Compound	Symmetry	System	Functional	Result
triclinic Ca₁₀Al₃Ti₄Ta₃Si₁₀O₅₀	P1̄	-	r2SCAN	theoretical density 4.16 g/cm³; decomposition energy (negative if stable) 3 meV per atom; cohesive energy per atom 6.58 eV atom⁻¹
orthorhombic Zr₂Re₇N₁₄	Cmcm	-	r2SCAN	theoretical density 10.54 g/cm³; decomposition energy (negative if stable) -20 meV per atom; cohesive energy per atom 6.20 eV atom⁻¹; DOS(E_F) 0.10 per eV per atom
monoclinic Ag₂In₈SbAs₆Te₃	C2	-	r2SCAN	theoretical density 5.69 g/cm³; decomposition energy (negative if stable) 35 meV per atom; cohesive energy per atom 2.90 eV atom⁻¹; DOS(E_F) 0.10 per eV per atom
tetragonal LaMnGe	P4/nmm	-	r2SCAN	theoretical density 6.45 g/cm³; cohesive energy per atom 4.36 eV atom⁻¹
Ba4Y3H17	R-3	-	r2SCAN	theoretical density 4.08 g/cm³; decomposition energy (negative if stable) 9 meV per atom; cohesive energy per atom 3.18 eV atom⁻¹
rhombohedral Nb₂MoO₆(SO₄)₂	R3̄	-	r²SCAN+rVV10	theoretical density 3.88 g/cm³; decomposition energy (negative if stable) 24 meV per atom; cohesive energy per atom 5.52 eV atom⁻¹
Os15Cu	P-6m2	no spin	r2SCAN	theoretical density 21.75 g/cm³; cohesive energy per atom 7.67 eV atom⁻¹; DOS(E_F) 0.856 per eV per atom
monoclinic Co₇IrAs₁₆O₄₈	C2/m	-	r²SCAN+U	theoretical density 5.93 g/cm³; decomposition energy (negative if stable) 30 meV per atom
trigonal Ti₂AuB₃	P3̄m1	-	r2SCAN	theoretical density 8.35 g/cm³; decomposition energy (negative if stable) 56 meV per atom; cohesive energy per atom 6.11 eV atom⁻¹; DOS(E_F) 0.28 per eV per atom
cubic AgTeS	P2₁3	-	r²SCAN+rVV10	theoretical density 6.27 g/cm³; decomposition energy (negative if stable) 35 meV per atom; cohesive energy per atom 2.95 eV atom⁻¹; DOS(E_F) 0.57 per eV per atom
rhombohedral KHf₂TiN₄	R3m	-	r2SCAN	theoretical density 8.24 g/cm³; decomposition energy (negative if stable) 117 meV per atom; cohesive energy per atom 6.25 eV atom⁻¹; DOS(E_F) 0.27 per eV per atom
tetragonal Bi₂O₂Se	I4/mmm	-	r2SCAN	theoretical density 9.43 g/cm³; decomposition energy (negative if stable) -49 meV per atom; cohesive energy per atom 3.60 eV atom⁻¹